Simulation summary

Formula, System, Theory, Remark, Result
gas-phase reaction Rh[MeC(NMe)2](CO)2 + Br → Rh(CH3NC(CH3)NCH2)(CO)2 + HBr, "Me-amd: N,N'-dimethylacetamidinate", r2SCAN-D4 on a saddle from the learned potential OrbMol-v2, not checked against measurements; DFT didn't confirm this saddle, "doublet transition-state energy without ZPE, relative to the free reactants -62.4 kJ/mol"
homogeneous gas-phase protolytic reaction between RhHCl2 and H2 producing RhH2Cl and HCl, -, r2SCAN-D4 on a saddle from the learned potential OrbMol-v2, not checked against measurements; DFT didn't confirm this saddle, triplet transition-state electronic energy versus separated reactants 64.5 kJ/mol
gas-phase abstraction Ru(CH3)Cp(CO)2 + O → Ru(CH2)Cp(CO)2 + OH, -, PBE0-D3(BJ) on a saddle from the learned potential OrbMol-v2, not checked against measurements; DFT didn't confirm this saddle, "relative electronic energy of the TS of elementary step 2 of 2, triplet path, referenced to infinitely separated reactants -25.0 kJ/mol"
homogeneous gas-phase silylation step ZrF4 + SiHCl3 → Zr(SiCl3)F3 + HF, -, PW6B95-D3(BJ) on a saddle from the learned potential OrbMol-v2, not checked against measurements; DFT didn't confirm this saddle, Eel(TS) − Eel(separated reactants) for singlet step 2 of 2 172.7 kJ/mol
gas-phase conversion of Sb(N(CH3)2)3 to Sb(N(CH3)2)2(SiH3) by Si2H6 with elimination of SiH3N(CH3)2, -, PW6B95-D3(BJ) on a saddle from the learned potential OrbMol-v2, not checked against measurements; DFT didn't confirm this saddle, saddle-point electronic energy on the singlet PES relative to the reactant asymptote 85.7 kJ/mol
homogeneous gas-phase protolytic reaction between WH2F4 and H2 producing WH3F3 and HF, -, PW6B95-D3(BJ) on a saddle from the learned potential OrbMol-v2, not checked against measurements; DFT didn't confirm this saddle, saddle-point electronic energy on the singlet PES relative to the reactant asymptote 98.2 kJ/mol
gas-phase reaction Ru(C2H5)Cp(CO)2 + SiH3NHSiH3 → Ru(N(SiH3)2)Cp(CO)2 + C2H6, second reactant: a molecular model of an imide bridge; surface modeled: silicon nitride, r2SCAN-D4 on a saddle from the learned potential OrbMol-v2, not checked against measurements; DFT didn't confirm this saddle, Eel(TS) − Eel(separated reactants) for singlet step 2 of 2 194.9 kJ/mol
gas-phase protolysis TiCpCl3 + N2H4 → Ti(NH2NH)CpCl2 + HCl, -, r2SCAN-D4 on a saddle from the learned potential OrbMol-v2, not checked against measurements; DFT didn't confirm this saddle, Eel(TS) − Eel(separated reactants) for singlet step 2 of 2 -20.5 kJ/mol